First-principles data

compound	symmetry	system	theory	remark	principal ¹⁹F hyperfine value (smallest in size) [MHz]	principal ¹⁹F hyperfine value (middle in size) [MHz]	principal ¹⁹F hyperfine value (largest in size) [MHz]	core-polarization part of the isotropic ¹⁹F hyperfine coupling [MHz]
wurtzite gallium nitride	-	F_i-Al_Ga, charge 0, spin 1/2, about Cs symmetry, nucleus: F with 1 Al at 1.72 Å, part of the defect, 2.1 Å from the atom with the most spin	hybrid DFT (HSE06)	this charge is never the stable one; in a test radical the isotropic part was over 25% off the all-electron value	265	266	724	-100
monoclinic hafnia	P21/c, #14	La_Hf-F_O, charge -1, spin 1/2, on the O site with 3 Hf at a mean 2.08 Å, about C1 symmetry, nucleus: F with 2 Hf at 2.12 to 2.20 Å, 1 La at 2.34 Å and 1 O at 2.42 Å, part of the defect, 2.12 Å from the atom with the most spin	hybrid DFT (HSE06)	this charge is never the stable one; in a test radical the isotropic part was over 25% off the all-electron value	6.27	7.70	25.7	-2.21